First-principles data

amorphous indium-zinc oxide (1:2 In:Zn), Zn atom (neighbours O at 1.85, 1.90 and 1.91 Å; nearest metal Zn at 3.03 Å), defect-free, quenched sample 7; r²SCAN (remark: not checked against measurements; a learned potential made the glass); initial-state Zn 1s core-level shift (CLS) from the mean Zn binding energy in the defect-free film 0.44 eV